First-principles data

According to Boltzmann equation in r2SCAN, with Hg's mass set to 112.4, Cu2HgGeTe2S2 (C2) (temperature: 300, mass of: Hg, mass: 112.4) has a mean relative phonon linewidth at 300 K (BTE, r2SCAN, one element's mass changed) of 2.85 %, a relative coherence contribution to the lattice thermal conductivity at 300 K (BTE, r2SCAN, one element's mass changed) of 3.93 %, a r2SCAN BTE 4ph share of heat-carrying phonon scattering at T = 300 K with mass substitution on one element of 24.1 % and a phonon mean free path at 50% cumulative lattice thermal conductivity at 300 K (BTE, r2SCAN, one element's mass changed) of 69.1 nm. According to linear response in r2SCAN, YZrN₂ (R-3m) (spin-orbit: if heavy) has an electron-phonon coupling strength of 0.46. At the r2SCANh level, Ti₃GeO₈ (C222) shows an enthalpy of formation of -2.95 eV/atom. At the G0W0 with spin-orbit coupling level, CdZnTe2 (R3m) shows a calculated energy band gap of 1.64 eV. According to GGA-PBEsol, the (01-18) surface of Y3Rh4Hg (R-3m) has a workfunction of 3.75 eV. According to HSE, BaGa₂Te₂Se₂ (Cccm) has a volume per atom of 33.1 Å3/atom. According to r²SCAN, Cu4Te5Se (Pmmn) has a G of 14 GPa and a tensile modulus of 38 GPa. According to r2SCAN+rVV10, Li3YBi2 (P-3m1) has an enthalpy of formation of -0.81 eV/atom. At the r2SCAN+rVV10 level, RbAlTe₂ (I4/mcm) shows a net magnetic moment μ of 0.00 Bohr magnetons per atom. At the r²SCAN level, the (11-1) face of Li₄Sr₃Si₂N₆ (C2/m) shows a surface formation energy of 0.94 J/m². At the r²SCAN level, NaP (P2₁2₁2₁) shows a G of 15 GPa and a tensile modulus of 38 GPa. At the r²SCAN level, Tb7Se8 (Fm-3m) shows a volume per atom of 25.3 Å3/atom. At the HSE level, Be₂PbSiAs₄ (I-4) (temperature: 300) shows a lattice thermal cond. κ_latt ∥ c (T = 300 K, HSE06, Boltzmann eq.) of 21.66 W/m-K. According to r2SCAN+rVV10, harmonic, In₄BiP₃ (Amm2) has a r2SCAN-calculated lowest optical vibrational frequency at Γ (minus sign for imaginary modes) of 19 cm⁻¹, a highest Γ-point phonon frequency without LO-TO splitting (r2SCAN) of 306 cm⁻¹, an ω_min at cell-doubling q-points (r2SCAN, negative if imaginary) of 19 cm⁻¹, a frequency of the leading phonon instability in r²SCAN (negative, 0 if no mode is unstable) of 0 cm⁻¹, a maximum phonon energy ħω_max (r²SCAN) of 322 cm⁻¹ and an average phonon frequency ⟨ω⟩ calculated with r2SCAN of 171 cm⁻¹. According to r²SCAN, Sc5SiSe4 (I4/m) has an enthalpy of formation of -1.67 eV/atom. At the r²SCAN level, BaRh2Si2 (P21/c) shows a net magnetic moment μ of 0.00 Bohr magnetons per atom. According to the Boltzmann equation for a metal (r2SCAN, scaled by Ziman's formula, with PBEsol's spin-orbit correction), CuTl₂P (R3m) has a phonon-limited resistivity at 77 K from the Ziman formula (r2SCAN, including any spin-orbit correction) of 15.00 micro-ohm cm. At the r²SCAN level, the (102) face of AgZn₂BO₄ (I-42m) shows an ionization potential of 5.82 eV. At the strained cells' stresses (r2SCAN+rVV10) level, MgCdTe₂ (P-4m2) shows a longitudinal elastic constant supplied to AMSET of 58 GPa. At the r²SCAN level, the (100) face of SnGeO₄ (Cmmm) shows a surface formation energy of 1.35 J/m². At the r²SCAN level, Y₁₂Ni₆In (Im-3) shows an enthalpy of formation of -0.34 eV/atom. According to r²SCAN, Hf₅Ge₃ (P6₃/mcm) has a volume per atom of 18.9 Å3/atom. According to HSE06+D3, TlBr₂ (Pnna) has a net magnetic moment μ of 0.00 Bohr magnetons per atom. According to r²SCAN, SrPd2Sn2 (P21/m) has a net magnetic moment μ of 0.00 Bohr magnetons per atom. According to r²SCAN, La3Cu4Ga4 (Immm) has an enthalpy of formation of -0.48 eV/atom. At the r²SCAN level, CoRuF₆ (R-3) shows a calculated energy band gap of 0.51 eV. According to r²SCAN, Mg₃NiO₄ (R-3m) has a bulk modulus K of 178 GPa. According to r2SCAN+rVV10, the (211) face of NbMo₃ (Fm-3m) has a surface formation energy of 3.41 J/m². At the Boltzmann equation in the hybrid HSE06 level, Gd2HgO4 (C2/m) (remark: without scattering by spins) shows a lattice thermal conductivity anisotropy ratio κ_max/κ_min at 300 K (BTE, HSE06) of 1.49, a κL along the lowest-κL direction (HSE06, 300 K) of 3.71 W/m-K and a direction-averaged lattice thermal conductivity κ_lat at 300 K from the HSE06 phonon BTE of 4.69 W/m-K. At the r²SCAN level, Rb3Pd4F12 (Im-3m) shows a mass density of 5.00 g/cm³, an E_hull (compound itself excluded from the hull) of 31 meV atom⁻¹, a cohesive energy per atom of 3.52 eV/atom and a DOS at the Fermi level of 0.42 per eV per atom. According to r2SCAN+U, La3Mo2O10 (P1) has a mass density of 5.93 g/cm³ and an E_hull (compound itself excluded from the hull) of 47 meV atom⁻¹. At the r2SCAN, from the Fermi surface level, Y₂TiNi₃ (R-3m) shows an average plasma frequency of 3.75 eV.